Calculated properties

[HSE] KNaCoO₃ (space group P2₁, monoclinic): computed least direct gap = 3.11 eV, density = 2.89 g/cm³